Computed values

V2CrFrO7 in P2/c by r2SCAN+U => c-axis hole mass mh,c 8.1 m_0, mh* along b 9.3 m_0
TlAl3(BO3)4 in R32 by r²SCAN => effective hole mass parallel to the ab plane 5.5 m_0
SrCoTeO5 in C2/c by r2SCAN+U => effective mass of holes normal to the (100) plane 9.9 m_0, mh* along b 22 m_0, c-axis hole mass mh,c 47 m_0
Zn3TeSe2 in Cc by r2SCAN+rVV10 => valence-band hole effective mass at an angle of 2° to the reciprocal axis c* 0.30 m_0, mh* (2° from a) 1.1 m_0, mh* along b 1.1 m_0
RbGdBeF6 in P21/m by r²SCAN => mh* along b 9.6 m_0, c-axis hole mass mh,c 16 m_0
La4YN5 in I4 by r²SCAN => effective hole mass parallel to the ab plane 0.91 m_0, c-axis hole mass mh,c 0.93 m_0
HgCa2NaF8 in Pmmm by r²SCAN => mh* along b 1.0 m_0
YOS in Cmce by r²SCAN => mh* along b 0.42 m_0, c-axis hole mass mh,c 0.42 m_0, a-axis hole mass mh,a 9.4 m_0
C5H9N2O4P in P21 by r2SCAN+rVV10 => mh* along b 2.4 m_0
C12H13Br2N3Pd in P-1 by r2SCAN+rVV10 => hole mass 4° off [1−10] 8.9 m_0, valence-band hole effective mass at an angle of 13° to the reciprocal axis c* 24 m_0
SnNSe in P21/c by r2SCAN+rVV10 => mh* along b 0.12 m_0, c-axis hole mass mh,c 0.14 m_0, effective mass of holes normal to the (100) plane 34 m_0
KRb2CsCl4 in P2/m by r2SCAN+rVV10 => mh* along b 3.1 m_0, hole mass 4° off [101] 3.3 m_0, hole mass 3° off [10−1] 6.4 m_0
Ba2La2Cu2Ti2O11 in P4/mmm by r²SCAN => effective hole mass parallel to the ab plane 0.40 m_0
AcB3O6 in Ibam by r²SCAN => c-axis hole mass mh,c 1.0 m_0, mh* along b 4.0 m_0, a-axis hole mass mh,a 27 m_0
AcCs3O3 in Imma by r2SCAN+rVV10 => a-axis hole mass mh,a 0.97 m_0, mh* along b 1.3 m_0, c-axis hole mass mh,c 10 m_0
NbTmSr2O6 in Imm2 by r²SCAN => a-axis hole mass mh,a 1.2 m_0, c-axis hole mass mh,c 1.4 m_0, mh* along b 7.5 m_0
CsBaMg2F7 in P4/mmm by r²SCAN => effective hole mass parallel to the ab plane 4.8 m_0
NbTaCrO6 in P42nm by r2SCAN+U => effective hole mass parallel to the ab plane 1.4 m_0
CdSeO4 in Pmn21 by r²SCAN => mh* along b 2.7 m_0, a-axis hole mass mh,a 6.5 m_0, c-axis hole mass mh,c 8.3 m_0
AlCoLa3S7 in P63 by r²SCAN => effective hole mass parallel to the ab plane 7.6 m_0, c-axis hole mass mh,c 4.7 m_0
Ti10BaO20 in P-1 by r2SCAN+U => mh* (5° from a) 8.6 m_0
SnMnAg2Se4 in Pmn21 by r2SCAN+rVV10 => a-axis hole mass mh,a 0.41 m_0, c-axis hole mass mh,c 2.5 m_0, mh* along b 3.7 m_0
C14H26Cl8Cu2N4O2 in P-1 by r2SCAN+rVV10 => hole mass 2° off [1−10] 20 m_0
Rb2HgSeBr6 in I4/mmm by r2SCAN+rVV10 => effective hole mass parallel to the ab plane 4.9 m_0, c-axis hole mass mh,c 0.28 m_0
BaMg2MnSe4 in Cmcm by r2SCAN+rVV10 => c-axis hole mass mh,c 0.63 m_0, a-axis hole mass mh,a 4.0 m_0, mh* along b 14 m_0
PdAg2Rb2Cl6 in C2/m by r2SCAN+rVV10 => mh* along b 1.7 m_0, a-axis hole mass mh,a 2.9 m_0, hole effective mass perpendicular to the ab plane 5.6 m_0
PbPdBr6 in C2/c by r2SCAN+rVV10 => m* of holes at 10° from the normal to (100) 2.5 m_0, mh* along b 2.9 m_0, valence-band hole effective mass at an angle of 10° to c 6.0 m_0
CrRbP2Se7 in C2 by r2SCAN+rVV10 => hole mass 2° off [101] 0.99 m_0, hole mass 19° off [10−1] 7.9 m_0, mh* along b 47 m_0
PbCd2Br6 in C2/m by r2SCAN+rVV10 => c-axis hole mass mh,c 0.65 m_0, mh* along b 2.1 m_0, effective mass of holes normal to the (100) plane 28 m_0
AlGaCu2Se2S2 in C2 by r²SCAN => mh* along b 0.85 m_0, valence-band hole effective mass at an angle of 14° to the reciprocal axis c* 1.1 m_0, mh* (14° from a) 1.3 m_0
BaTiIrO6 in P312 by r²SCAN => effective hole mass parallel to the ab plane 8.8 m_0, c-axis hole mass mh,c 14 m_0
VOF3 in Cm by r2SCAN+rVV10 => hole mass 27° off [10−1] 26 m_0, mh* along b 33 m_0